First-principles data

At the r2SCAN meta-GGA level, tetragonal Cu$_2$O$_2$F (I4/mmm, #139) shows an interband ε2 (0.5 eV) of 1.6, an interband ε2 (0.75 eV) of 13, an interband ε2 (1 eV) of 13, an interband ε2 (1.25 eV) of 17, an interband ε2 (1.5 eV) of 19 and an interband ε2 (2 eV) of 6.0. At the r2SCAN meta-GGA level, tetragonal GdTc$_2$P$_2$ (I4/mmm, #139) shows a volume of 16.4 Å³/atom. At the HSE06 hybrid DFT level, orthorhombic Sc$_2$SnSe (Pmmn, #59) shows a computed band gap with spin-orbit coupling of 0.00 eV. According to r2SCAN meta-GGA, Y3Co8 (Im-3m) has a mean Bader charge (Y) of 1.46 e and a mean Bader charge (Co) of -0.52 e. According to r2SCAN meta-GGA, cubic Ba$_2$ScInO$_6$ (Fm$\bar{3}$m, #225) has an elastic constant (C11) of 222 GPa, an elastic constant (C12) of 68.5 GPa and an elastic constant (C44) of 36.0 GPa. At the r2SCAN+U level, Ba4FeTaO8 (Cmmm) shows a bulk modulus of 111 GPa. At the r2SCAN+U+rVV10 level, trigonal TlMnCrI$_6$ (P312, #149) shows an electron mass (in the ab plane) of 1.1 m_e and an electron mass (along c) of 0.95 m_e. At the r2SCAN meta-GGA level, Cu2NpRuO8 (Cmmm) shows an energy of formation of -1.53 eV/atom.